Task: estimate the rev-vdW-DF2 result for HCOOH(ads) → CHOH(ads) + O(ads) on Mo(110) at a CO precoverage of 10.7 nm⁻² (simulation cell of 1.12 nm² in the surface plane).
Answer: O–C distance in the transition state, breaking bond 2.10 Å, ν_imag of the transition state (magnitude, slab frozen) 192 cm-1, net adsorbate charge at the transition state from Bader analysis -0.95 e and zero-point energy correction to the forward activation energy -0.10 eV